Calculated properties

r2SCAN+rVV10 run on NiSiTa (F-43m) finished: average volume per atom = 14.8 Å^3/atom